Calculated properties

Crystal; Space group; Case; Method; Remark; Result
hafnon (HfO4Si); -; silicon antisite on the hafnium site paired with a silicon antisite on the hafnium site (Si_Hf–Si_Hf), charge +1, spin 1/2, about C1 symmetry, nucleus: Si with 4 O at 1.60 to 1.71 Å, part of the defect, 7.07 Å from the atom with the most spin; DD-PBE0 on HSE06 geometries; the isotropic part lacks core polarization; "isotropic part of the ²⁹Si hyperfine tensor 0.01 MHz; silicon-29 dipolar hyperfine coupling constant (A∥ − A_iso)/2 -0.04 MHz"
3C-CSi; F-43m; rhenium substitutional on carbon (Re_C), charge +1, 2 unpaired electrons, Re relaxed off the site, no free-carrier scattering, 1e20 defects/cm³; PBEsol (partly with r²SCAN force constants) + T-matrix and Boltzmann transport; "the same calculation in r2SCAN missed its lab check on dopants that give free carriers; leaves out scattering by the defect's spin or reorientation; from a small supercell, whose images affect the defect strongly"; phonon thermal conductivity at 300 K with the defect's mass mismatch but unchanged force constants 155 W m-1 K-1
CH2(ad) on an Ir(111) slab preloaded with 3.1 acac ligands per nm²; -; 1.61 nm² cell, acac: acetylacetonate; optB88-vdW//rev-vdW-DF2; "the same calculation in rev-vdW-DF2 missed its lab check on clean surfaces; the layer rearranges into a lower form than its reference; the layer has a lower arrangement that the search missed; the search may have missed a lower arrangement of the layer"; formation energy (reference species: CH4(g), H2(g)) 1.07 eV
the aqueous cleavage of the Zn-O bond of Zn(OH)(H2O)2-OGa(OH)2(H2O) (a cluster model of an oxide of In, Ga, Zn or Sn, such as IGZO or ITO) by H2O2 (keeping its O-O bond); -; 3 further explicit waters, etchant at 1 mol/L, a path on which the metal first binds the new group; B3LYP-D4/C-PCM; "this method missed its lab check; the metal has fewer neighbors than in many solids, so may react far more easily than its film; the metal may hold too few waters; ωB97M-V's barriers on metals are below measured ones; forms with a further bridge, which can be much lower, were left out"; free energy rise between the two structures that determine the ωB97M-V barrier (25 °C) 12.1 kJ/mol
initially clean TiN(100) with 22.4 O atoms added per nm²; -; recoil ejection of O from the surface, kick along the outward normal to the O atom, which has 2 O-Ti bonds to the surface and is outermost, 0.71 nm² cell at 0 K, one trajectory after a recoil of 9.905 eV; r²SCAN molecular dynamics; -; "restoring force on O at 5.1 fs 6.16 eV/Å; restoring force on O at 11.27 fs 6.07 eV/Å; restoring force on O at 18.16 fs 2.68 eV/Å; restoring force on O at 28.89 fs 1.56 eV/Å; restoring force on O at 42.97 fs 0.80 eV/Å; restoring force on O at 59.72 fs 0.42 eV/Å"
(10-10) α-quartz SiO2 bearing 7.6 vicinal OH groups per nm²; -; etch step (*O)3Si(OH) + HCl(g) → (*O)2SiCl(OH) + *OH (HCl breaking the Si-O back bond), 1.31 nm² cell; RPBE//r²SCAN+rVV10; not checked against measurements; "reactant adsorption energy (negative if bound) -0.04 eV; ΔE (separated reactants → product) 1.96 eV; E(product) − E(separated reactants) at the best site found 0.78 eV"
hydroxylated monoclinic HfO2(-111), with 2.3 terminal OH and 2.3 bridging OH per nm²; -; "surface O atom (bonded to 2 Hf, and to Zr of the adsorbate; 0.7 Å below the adsorbate-free surface's top heavy atom) beside the adsorbed product of the step O-H* + O-Zr(C5H5)(NMe2)2* → (O)2Zr(C5H5)(NMe2)* + HNMe2 (earlier: ZrCp(NMe2)3 binds at O-H and loses NMe2 as HNMe2), coverage 0.76 per nm²"; PBEsol ΔSCF on r²SCAN+rVV10 geometries; "its lab check passed, but had no case like this; the product may have lower forms"; "O 1s binding energy (referenced to the vacuum level of the adsorbate-free surface, calibrated to one measured line) 534.88 eV; XPS chemical shift of O 1s from the substrate component -0.47 eV"
interstitial hydrogen in amorphous indium titanium oxide (In:Ti = 5:1); -; -; HSE06 (relaxed in HSE06); "a learned potential made the glass; not checked against measurements; the RPA puts such levels lower in energy; single trapped electrons weren't searched, and may be lower in hybrids"; RMS deviation of the transition level E(+1/-1) from its site average (only the hydride considered at q = -1) 0.16 eV
GaInO4Zn; R3m; gadolinium substitutional on indium (Gd_In), ordered model, neutral, 1e20 defects/cm³, 300 K, relaxation-time approximation; r²SCAN + T-matrix and Boltzmann transport; "this method missed its lab check; the real, disordered material conducts heat much less well"; "cut-off frequency below which phonon modes account for 50% of the lattice heat conduction 1.7 THz; phonon mean free path Λ corresponding to a normalized cumulative thermal conductivity of 50% 190 nm"
HI dissociation (HI* → H* + I*) on Al/Sc-terminated Al3Sc(111) carrying 6.0 preadsorbed I per square nanometre; -; 1.16 nm² cell; r²SCAN+rVV10//rev-vdW-DF2; the same calculation in rev-vdW-DF2 missed its lab check on clean surfaces' barriers; "activation energy from the adsorbed reactant 0.15 eV; reverse barrier referenced to the products adsorbed separately 1.53 eV; transition-state energy referenced to the vapour-phase reactant -0.11 eV"
α-Al2O3; -; yttrium substitutional on aluminum paired with the oxygen self-interstitial (Y_Al–O_i), in its lowest form at each charge; hybrid DFT (HSE06); not checked against measurements; "(+1/0) thermodynamic transition level above the valence band edge 1.20 eV; pressure coefficient of the (+1/0) charge transition level with respect to the valence band edge 6 meV/GPa; d[E_C − ε(+1/0)]/dP 45 meV/GPa"
fluorine-terminated anatase TiO2(101) (5.2 terminal F/nm², 5.2 bridging F/nm²); -; "C atom (bonded to H, N and C; one of 2 alike) of intact adsorbed pyridine, coverage 0.86 per nm²"; HSE06 ΔSCF on r²SCAN+rVV10 geometries; not checked against measurements; C 1s binding energy shift with respect to C bonded to H, N and C in pyridine vapor 0.90 eV
CO on AlN(10-10) with every surface Al bonded to one F and every surface N bonded to one H; -; coverage 1.08 per nm², intact; r²SCAN+rVV10; -; "nearest nonbonded approach of adsorbate C to surface H 2.54 Å; largest C-O bond length change upon adsorption -0.003 Å"
amorphous oxide of Ga and Zn in the atomic ratio 1:1; -; Ga atom (bonded to 4 O at 1.82 to 1.87 Å), defect-free, quenched sample 7; DFT (r2SCAN); "such values missed their lab check; a learned potential made the glass"; "C_Q (e²qQ/h) of ⁷¹Ga 8.7 MHz; asymmetry η_Q of the quadrupole coupling tensor 0.69"
reaction AlH3(N(CH3)3)* → AlH2(N(CH3)3)* + H* on Al/Ir-terminated IrAl(110) precovered with 15.6 Ir per nm²; -; 1.02 nm² cell; r²SCAN+rVV10//rev-vdW-DF2; the same calculation in rev-vdW-DF2 missed its lab check on clean surfaces' barriers; transition-state energy referenced to the vapour-phase reactant -4.52 eV
amorphous oxide of In and Ga in the atomic ratio 1:2; -; Ga atom (bonded to 4 O at 1.85 to 1.89 Å), defect-free, quenched sample 5; DFT (r2SCAN); "such values missed their lab check; a learned potential made the glass"; "C_Q (e²qQ/h) of ⁷¹Ga 12.3 MHz; asymmetry η_Q of the quadrupole coupling tensor 0.88"
Si-Si bond cleavage in Si(SiH3)F2-SiH3 (a cluster model of silicon) by F⁻ in aqueous solution; -; no further explicit waters, etchant at 1 mol/L, associative path; r²SCAN-D4/SMD//B3LYP-D4; "this method missed its lab check; no saddle was found, so a constrained structure stands in for it; with so few waters the separated reactants lie too high, so the etchant seems too reactive"; "relative Gibbs energy of TS1 (Si-F formation, 25 °C, separated reactants taken as zero) 14.8 kJ/mol; Gibbs free energy ΔG at 25 °C of the second transition state, in which the Si–Si bond breaks, referenced to infinitely separated reactants -26.4 kJ/mol"
ordered Hf0.5Zr0.5O2; P2_1; chromium interstitial (Cr_i), an ordered alloy; DFT (r2SCAN); -; "Bader charge of the Cr atom in charge state +5 2.13 e; Bader charge of the Cr atom in charge state +4 1.96 e; Bader charge of the Cr atom in charge state +3 1.74 e; Bader charge of the Cr atom in charge state +2 1.46 e; Bader charge of the Cr atom in charge state -1 0.68 e; Bader charge of the Cr atom in charge state -2 0.52 e"
a shorted capacitor of tetragonal (P4mm) PbZr0.5Ti0.5O3 (001) between SrO-ended SrVO3(001) electrodes; -; 17 cation planes thick, ending in (Zr,Ti)O2, ordered alloy, cubic perovskite SrVO3 strained to fit the film, abrupt single-domain model, planes counted from the interface that the polarization points away from; r²SCAN+rVV10; not checked against measurements; "average cation charge from Bader analysis in cation layer 1 2.45 e; average cation charge from Bader analysis in cation layer 2 1.40 e; average cation charge from Bader analysis in cation layer 3 2.47 e; average cation charge from Bader analysis in cation layer 4 1.41 e; average cation charge from Bader analysis in cation layer 5 2.47 e; average cation charge from Bader analysis in cation layer 6 1.41 e"
amorphous SiO2 with an orthorhombic Hf0.5Zr0.5O2(100) overlayer; -; "O vacancy (charge -2; 5.9 Å into the orthorhombic Hf0.5Zr0.5O2 from the interface; nearest its centre are Zr at 1.8 Å, Zr at 2.0 Å and Hf at 2.1 Å) in a stack"; PBEsol on HSE06 geometries; "atoms' shifts narrowly missed their lab check; one small model of the interface; the alloy is an ordered stand-in"; "defect-induced Zr 3d core-level binding-energy shift without final-state effects, for an individual atom 1.8 Å from the defect centre -0.67 eV; defect-induced Zr 3d core-level binding-energy shift without final-state effects, for an individual atom 2.0 Å from the defect centre -1.09 eV; defect-induced Hf 4f core-level binding-energy shift without final-state effects, for an individual atom 2.1 Å from the defect centre -0.38 eV; defect-induced O 1s core-level binding-energy shift without final-state effects, for an individual atom 2.4 Å from the defect centre -0.11 eV; defect-induced O 1s core-level binding-energy shift without final-state effects, for an individual atom 2.6 Å from the defect centre 0.02 eV; defect-induced O 1s core-level binding-energy shift without final-state effects, for an individual atom 2.7 Å from the defect centre -0.13 eV"
Al3Pt2; P-3m1; unsupported Ø 0.62 nm nanowire with [0001] axial orientation, made, 10 atoms per repeat, as Al6Pt4; DFT (r2SCAN); "this method missed its lab check on elements' work functions; counted from a Fermi level inside its gap"; electron work function 4.39 eV
MgF2(110); -; ligand transfer F* + AlCl3 → Cl* + AlFCl2, which hands Cl to a top Mg atom (originally bonded to 5 F), 1.58 nm² cell; rev-vdW-DF2//r²SCAN+rVV10; "r2SCAN+rVV10 missed its lab check on barriers; no saddle was found; the ligand ends on another atom"; ΔE‡ relative to the adsorbed state 2.20 eV
B_Ta in a-Ta39Al14N47; -; mean over sites; RPBE on r²SCAN geometries; "not checked against measurements; a learned potential made the glass; only 1 site gave a value; sites were chosen for an easy hop of the host's atom"; "binding energy of the solute–V_Ta pair at neighbouring sites (positive = bound) -0.31 eV; activation energy of the vacancy hop relative to that of Ta itself (difference in barriers minus vacancy binding) -0.18 eV"
diamond-cubic Ge; Fd-3m; manganese interstitial (Mn_i), at the measured lattice, charge +1, spin 2, about C3v symmetry, nucleus: Ge with 4 Ge at 2.43 to 2.51 Å and 1 Mn at 2.59 Å, 2.59 Å from the atom with the most spin, mean of 3 alike; hybrid DFT (HSE06); the isotropic part lacks core polarization; "⁷³Ge Fermi contact hyperfine interaction 1.16 MHz; ⁷³Ge dipolar hyperfine constant T (A∥ = a_iso + 2T) 0.50 MHz"
a-Ta2O5; -; reaction Ta-O + CH3OH → Ta-OCH3 + H-O of one molecule with one Ta-O bond, at one 1.84 Å bond picked as typical, with the attacked Ta bonded to 6 O, and the leaving O to 2 Ta at an angle of 145° to the bond; PBE0-D3(BJ) on r²SCAN+rVV10 geometries; "not checked against measurements; a learned potential made the glass; other bonds change too; the search is unsure in glasses with a metal; includes a lasting rearrangement of the glass"; energy of the molecular precursor state relative to the gas-phase molecule plus the empty glass 0.67 eV
zircon-type O4SiZr; -; fluorine substitutional on oxygen paired with a vacancy on the silicon sublattice (F_O–V_Si), charge 0, spin 1/2, about Cs symmetry, nucleus: Si with 4 O at 1.62 to 1.64 Å, 4.33 Å from the atom with the most spin, mean of 2 alike; PBEsol on HSE06 geometries; -; spin density integrated over the atom's Voronoi cell 0.000 electrons
amorphous multicomponent oxide with In, Ga and Zn cations in a mole ratio of 2:3:1; -; "O atom (bonded to 2 In and 2 Ga; 3.75 Å from the defect) at an O vacancy holding one H (charge -1; as H on metal; the missing O was bonded to 1 In and 2 Ga; nearest metals In at 1.8 Å, Ga at 1.8 Å, Ga at 2.4 Å, Zn at 2.8 Å and In at 2.9 Å)"; HSE06 on r²SCAN geometries; "such values missed their lab check; a learned potential made the glass; metals trap two of the electrons, and in HSE06 such forms are almost never as stable as charge +1"; ¹⁷O quadrupole coupling constant (C_Q) 3.98 MHz
amorphous multicomponent oxide with In, Ga and Zn cations in a mole ratio of 2:1:2; -; H on metal at interstitial H (charge -1); HSE06 on r²SCAN geometries; "such values missed their lab check, which had only other elements; a learned potential made the glass; some sites aren't minima in HSE06; some sites include a lasting rearrangement of the glass; most sites probably have a lower form"; "⟨abs(C_Q)⟩ of ²H over 8 sites bonded to 1 In and 1 Zn 0.055 MHz; average of abs(C_Q) for hydrogen-2 over the 5 sites where it is bound to 2 Zn 0.059 MHz"
bare Ni(111); -; ordered monolayer of C6H6O (R-OH → RO* + ½ H2, R = phenyl), 3.21 molecules per nm², 1 per cell; optB88-vdW on rev-vdW-DF2 geometries; "not checked against measurements; uncertain by about 0.2 μB"; spin moment of the ferromagnetic slab after coating minus that before -0.4 μB per molecule
A-type La2O3; -; manganese substitutional on lanthanum (Mn_La), charge 0, spin 2, about C1 symmetry, nucleus: Mn with 4 O at 1.89 to 1.93 Å, part of the defect and with the most spin; hybrid DFT (HSE06); -; "spin density integrated over the atom's Voronoi cell 3.829 electrons; atomic s spin population ρ_s (PAW sphere) 0.050 electrons; atomic p spin population ρ_p (PAW sphere) 0.033 electrons; d-orbital spin population in the atom's PAW sphere 3.650 electrons"
amorphous oxide of In and Ga in the atomic ratio 1:1; -; "O atom (bonded to 2 In and 1 Ga; 2.86 Å from the defect) at an O vacancy (charge +2; the missing O was bonded to 3 In; nearest metals In at 2.7 Å, In at 2.7 Å, Ga at 2.8 Å, In at 2.9 Å and In at 3.2 Å)"; LAK on r²SCAN geometries; "such values missed their lab check; a learned potential made the glass"; ¹⁷O quadrupole coupling constant (C_Q) 4.79 MHz
copper substituting for aluminum at the coincidence interface of NiAl(110) with body-centered cubic tantalum (110); -; one solute atom per 0.70 nm², matched at 2:3 surface cells, rotated by 0°, Ta strained by 0.1% and 0.1%; DFT (r2SCAN); "this method missed its lab check; an idealized interface, with no sites tried inside the Ta; the conductor would break within itself first"; "Rice-Wang embrittlement energy per solute atom, signed negative for embrittlers and positive for cohesion enhancers, solute ending up on the NiAl fracture surface 0.22 eV; areal change in work of separation caused by the solute (negative if embrittling), solute on the NiAl fracture surface 0.05 J/m²"